Compound & Space group & Case & Theory & Remark & Smallest-magnitude principal value of the ²⁹Si hyperfine tensor [MHz] & Intermediate-magnitude principal value of the ²⁹Si hyperfine tensor [MHz] & Silicon-29 hyperfine interaction along the principal axis of strongest coupling [MHz] \\
\hline
β-Si$_3$N$_4$ & - & gold-on-silicon substitution (AuSi), charge 0, spin 1/2, about C1 symmetry, nucleus: Si with 4 N at 1.69 to 1.74 Å, 1.69 Å from the atom with the most spin, the higher in isotropic coupling's size of 2 such & HSE & the ground state is unsure; the isotropic part lacks core polarization & 9.66 & 14.2 & 14.4 \\
4H-SiC & - & nitrogen–vacancy defect pair (NC–VC), 4H polytype, charge 0, spin 1/2, on the hexagonal site of C and the quasi-cubic site of C, about Cs symmetry, nucleus: Si with 3 C at 1.88 to 1.92 Å and 1 Si at 2.63 Å, with the most spin, mean of 2 alike & HSE & the isotropic part lacks core polarization & -188 & -190 & -279 \\
α-quartz SiO$_2$ & - & zirconium-on-silicon substitution (ZrSi), charge -1, spin 1/2, about C2 symmetry, nucleus: Si with 4 O at 1.58 to 1.63 Å, 3.21 Å from the atom with the most spin, mean of 2 alike & HSE & a lower, rearranged state exists; the isotropic part lacks core polarization & 0.89 & 1.35 & 2.12 \\
diamond cubic Si & Fd-3m & interstitial Sc, charge 0, spin 3/2, about Td symmetry, nucleus: Si with 4 Si at 2.32 to 2.45 Å and 1 Sc at 2.51 Å, 2.51 Å from the atom with the most spin, mean of 4 alike & HSE & the ground state is unsure; sensitive to the k-mesh; the isotropic part lacks core polarization & -18.2 & -18.2 & -22.1 \\